{"compound": "U2NiZnSn2", "space_group": "No. 187", "system": "biaxial ε_∥ = +3%, (0001) plane", "method": "WC", "density of states within about 0.2 eV of the Fermi level [states/eV per atom]": 1.301, "spin polarisation near the Fermi level [%]": 28.28, "largest spin moment on one atom [μB]": 2.085}
{"compound": "ScHfYTi5", "space_group": "Amm2", "method": "DFT (r2SCAN)", "density of states within about 0.2 eV of the Fermi level [states/eV per atom]": 0.868}
{"compound": "FeCo3Ni4", "space_group": "Immm", "system": "+0.8% biaxial strain in the (100) plane", "method": "DFT (PBEsol)", "density of states within about 0.2 eV of the Fermi level [states/eV per atom]": 1.097, "spin polarisation near the Fermi level [%]": -67.74, "largest spin moment on one atom [μB]": 2.566, "energy relative to the unstrained cell [meV/atom]": 1.036, "mean in-plane stress, positive in tension [GPa]": 2.045}
{"compound": "Eu2MgZnAl6", "space_group": "C222", "system": "+1.5% biaxial strain in the (100) plane", "method": "hybrid DFT (HSE06)", "remark": "doubtful", "density of states within about 0.2 eV of the Fermi level [states/eV per atom]": 0.210}
{"compound": "Ba2Au3Se2Te2", "space_group": "No. 139", "method": "hybrid DFT (HSE06)", "density of states within about 0.2 eV of the Fermi level [states/eV per atom]": 0.167}
{"compound": "NaUO4", "space_group": "No. 166", "system": "biaxial ε_∥ = +1.2%, (0001) plane", "method": "HSE12s", "density of states within about 0.2 eV of the Fermi level [states/eV per atom]": 0.168, "energy relative to the unstrained cell [meV/atom]": 3.477, "mean in-plane stress, positive in tension [GPa]": 3.471}
{"compound": "Pt5NiGeSi2", "space_group": "No. 119", "method": "AM05", "density of states within about 0.2 eV of the Fermi level [states/eV per atom]": 0.322}
{"compound": "CaCu4In2Sn", "space_group": "No. 166", "system": "in the CaPd4In2Sn lattice", "method": "DFT (r2SCAN)", "density of states within about 0.2 eV of the Fermi level [states/eV per atom]": 0.408}
{"compound": "Ca2PtAu", "space_group": "Amm2", "method": "r2SCAN+SOC", "density of states within about 0.2 eV of the Fermi level [states/eV per atom]": 0.348, "mean Fermi velocity [10⁵ m/s]": 6.660}
{"compound": "FePt6Ni", "space_group": "No. 123", "system": "biaxially strained by +2% in the (001) plane, cell otherwise fixed", "method": "WC", "density of states within about 0.2 eV of the Fermi level [states/eV per atom]": 1.175, "largest spin moment on one atom [μB]": 3.236}
{"compound": "Ag7Ga2", "space_group": "No. 164", "system": "-1% [0001] uniaxial strain", "method": "r2SCAN-L", "density of states within about 0.2 eV of the Fermi level [states/eV per atom]": 0.287, "energy relative to the unstrained cell [meV/atom]": 0.309, "uniaxial stress, positive in tension [GPa]": -1.073}
{"compound": "Mg2Ni", "space_group": "No. 140", "method": "DFT (PBEsol)", "remark": "doubtful", "density of states within about 0.2 eV of the Fermi level [states/eV per atom]": 0.366}
{"compound": "SrMgPt2Si2", "space_group": "No. 164", "method": "OFR2", "density of states within about 0.2 eV of the Fermi level [states/eV per atom]": 0.371}
{"compound": "ZrCo5", "space_group": "No. 65", "method": "DFT (r2SCAN)", "density of states within about 0.2 eV of the Fermi level [states/eV per atom]": 0.633, "spin polarisation near the Fermi level [%]": -57.00, "largest spin moment on one atom [μB]": 1.796}
{"compound": "tin ditelluride (SnTe2)", "space_group": "No. 186", "method": "SCAN", "density of states within about 0.2 eV of the Fermi level [states/eV per atom]": 0.397}
{"compound": "PdNi3GeSi3", "space_group": "No. 146", "system": "-1% [11-20] uniaxial strain", "method": "DFT (r2SCAN)", "density of states within about 0.2 eV of the Fermi level [states/eV per atom]": 0.339, "energy relative to the unstrained cell [meV/atom]": 0.427, "uniaxial stress, positive in tension [GPa]": -1.100}